When SbO2F (C2/c) is calculated with r²SCAN+rVV10, the E_form is -1.75 eV/atom.
When Ag2Hg2InV3O12 (Cc) is calculated with DFT-r2SCAN, the E_form is -1.68 eV/atom.